First-principles data

PdBaO2 [#63]
functional: DFT-r2SCAN
ΔE_f: -1.76 eV/atom

W4YB [#59]
functional: DFT-r2SCAN
remark: the magnetic order is undecided
net magnetization: 0.02 Bohr magnetons per atom

ZnBe2Si3N6 [C2]
functional: DFT-r2SCAN
ΔE_f: -1.19 eV/atom

Al4Ti2C5 [#166]
functional: DFT-r2SCAN
shear modulus: 132 GPa
Young's modulus of elasticity: 324 GPa